DFT results

[DFT-r2SCAN] carbon (space group Fd-3m), perfect dislocation with an angle of 60° between Burgers vector and line direction, Burgers vector 1/2⟨110⟩, line along ⟨110⟩, glide plane (111), core structure: glide set, with a 5/7 ring and its core atoms paired along the line, dipole array with cores 12 Å apart (remark: not checked against measurements): smallest C-C bond distance in the core region = 1.45 Å, d_max(C–C) at the core = 1.84 Å